Compound	Space group	Case	Method	Remark	Result
zinc telluride (ZnTe)	F-43m	stretched along [100], otherwise unconstrained	r2SCAN	-	true stress at 1% elongation 0.46 GPa; true stress at 2.5% elongation 1.16 GPa; true stress at 5% elongation 2.42 GPa; true stress at 7.5% elongation 3.72 GPa; true stress at 10% elongation 5.09 GPa; true stress at 12.5% elongation 6.46 GPa
copper (Cu)	Fm-3m	ordered alloy with Si on 1 of 16 Cu sites, neutral Cu15Si cell of space group Im-3m, uniaxial tension along [110], other stress components relaxed	RPBE	-	true stress at 1% elongation 1.10 GPa; true stress at 2.5% elongation 2.48 GPa; true stress at 5% elongation 3.84 GPa; true stress at 6.2% elongation 4.12 GPa; true stress at 7.5% elongation 4.19 GPa; true stress at 8.1% elongation 4.15 GPa
zirconium mononitride (ZrN)	Fm-3m	stretched along [111], otherwise unconstrained	RPBE	past the first instability in r2SCAN	true stress at 20% elongation 55.1 GPa; true stress at 22.5% elongation 60.5 GPa; true stress at 25% elongation 65.4 GPa; true stress at 27.5% elongation 69.6 GPa; true stress at 30% elongation 73.4 GPa; true stress at 32.5% elongation 76.6 GPa
molybdenum (Mo)	Im-3m	ordered alloy with Au on 1 of 16 Mo sites, Mo15Au cell in Pm-3m, no net charge, uniaxial-stress tension in [100], other stress components zero	RPBE	-	true stress at 12.5% elongation 18.2 GPa; true stress at 15% elongation 17.1 GPa